First-principles data

[ωB97M-V//ωB97X-D3(BJ)] gas-phase oxidative-addition pathway from Ir(CH2CHCH2)(CO)2 + SiH2Cl2 to Ir(CH2CHCH2)(SiH2Cl)Cl(CO)2: Eckart tunneling correction factor for the highest transition state at 100 °C = 1, Eckart tunneling correction factor for the highest transition state at 200 °C = 1, Eckart tunneling correction factor for the highest transition state at 300 °C = 1, Eckart tunneling correction factor for the highest transition state at 400 °C = 1
[ωB97M-V//ωB97X-D3(BJ)] the gas-phase reaction Hf(CH3O)3Cp + cyclo[OSiH2OSiH2] → Hf(OSiH2OSiH2OCH3)(CH3O)2Cp, second reactant: a molecular model of a siloxane ring of two Si; surface modeled: silica: Eckart tunneling correction factor for the highest transition state at 100 °C = 1, Eckart tunneling correction factor for the highest transition state at 200 °C = 1, Eckart tunneling correction factor for the highest transition state at 300 °C = 1, Eckart tunneling correction factor for the highest transition state at 400 °C = 1
[ωB97M-V//ωB97X-D3(BJ)] the gas-phase silylation GeCl4 + SiH2Cl2 → GeCl3SiHCl2 + HCl: Eckart tunneling correction factor for the highest transition state at 100 °C = 2.9, Eckart tunneling correction factor for the highest transition state at 200 °C = 1.8, Eckart tunneling correction factor for the highest transition state at 300 °C = 1.5, Eckart tunneling correction factor for the highest transition state at 400 °C = 1.3
[ωB97M-V//ωB97X-D3(BJ)] silylation channel of the gas-phase NbF5 + SiH2Cl2 reaction leading to Nb(SiHCl2)F4 + HF: Eckart tunneling correction factor for the highest transition state at 100 °C = 1.3, Eckart tunneling correction factor for the highest transition state at 200 °C = 1.2, Eckart tunneling correction factor for the highest transition state at 300 °C = 1.1, Eckart tunneling correction factor for the highest transition state at 400 °C = 1.1
[ωB97M-V//ωB97X-D3(BJ)] gas-phase ligand-exchange reaction WCl6 + AlH3 → WHCl5 + AlH2Cl: Eckart tunneling correction factor for the highest transition state at 100 °C = 1, Eckart tunneling correction factor for the highest transition state at 200 °C = 1, Eckart tunneling correction factor for the highest transition state at 300 °C = 1, Eckart tunneling correction factor for the highest transition state at 400 °C = 1
[ωB97M-V//ωB97X-D3(BJ)] gas-phase reaction Hf(N(CH3)2)3Cp + Si(NH2)4 → Hf(NHSi(NH2)3)(N(CH3)2)3 + CpH, second reactant: a molecular model of an amino group; surface modeled: silicon nitride (remark: another of the model's groups binds in the highest saddle, which may lie too low): Eckart tunneling correction factor for the highest transition state at 100 °C = 3.7, Eckart tunneling correction factor for the highest transition state at 200 °C = 2.2, Eckart tunneling correction factor for the highest transition state at 300 °C = 1.7, Eckart tunneling correction factor for the highest transition state at 400 °C = 1.5
[ωB97M-V//ωB97X-D3(BJ)] gas-phase proton-transfer reaction SnCl4 + HCOOH → Sn(HCOO)Cl3 + HCl: Eckart tunneling correction factor for the highest transition state at 100 °C = 1, Eckart tunneling correction factor for the highest transition state at 200 °C = 1, Eckart tunneling correction factor for the highest transition state at 300 °C = 1, Eckart tunneling correction factor for the highest transition state at 400 °C = 1
[ωB97M-V//ωB97X-D3(BJ)] the gas-phase reaction Hf(MeCp)2(CH3)2 + HOSiH2OSiH2OH → Hf(OSiH2OSiH2OH)(MeCp)(CH3)2 + MeCpH, path: direct proton transfer from the second OH; second reactant: a molecular model of a pair of neighbouring silanols; surface modeled: silica; MeCpH: 1-methylcyclopentadiene: Eckart tunneling correction factor for the highest transition state at 100 °C = 2.2, Eckart tunneling correction factor for the highest transition state at 200 °C = 1.6, Eckart tunneling correction factor for the highest transition state at 300 °C = 1.4, Eckart tunneling correction factor for the highest transition state at 400 °C = 1.3